Calculated properties

With Boltzmann equation in r²SCAN, with Ba's mass set to 300, we obtain for Zn2BaN2 (I4_1/amd) (temperature: 300, mass of: Ba, mass: 300.0) a directionally averaged κ_L at 300 K from the r2SCAN phonon BTE with one element's mass altered of 3.70 W/(m·K), a r2SCAN Boltzmann-transport lattice thermal conductivity κ_l along the best-conducting direction at 300 K after mass substitution on one element of 4.67 W/(m·K), a lattice thermal conductivity along the least conductive direction at 300 K (BTE, r2SCAN, one element's atomic mass modified) of 1.77 W/(m·K), a ratio of maximum to minimum directional lattice thermal conductivity at 300 K from the Boltzmann transport equation with r2SCAN and an altered atomic mass for one element of 2.64, a r2SCAN BTE isotope-pure κ_ph at T = 300 K, averaged over directions, with one element assigned a different mass of 3.82 W/(m·K) and a mean phonon Γ/ω at 300 K (r2SCAN BTE, atomic mass of one species altered) of 2.91 %.
Calculations on Ga2Pd2O7 (P2/m) with HSE06 hybrid DFT yield a calculated band gap E_g of 1.88 eV.
With r2SCAN meta-GGA, we obtain for chalcopyrite InCuS2 (I-42d) a modulus of rigidity (G) of 27 GPa and a Young's modulus (Y) of 73 GPa.
Calculations on Be6SiO8 (Pmn2_1) with r2SCAN meta-GGA yield an average volume per atom of 7.6 Å³/atom.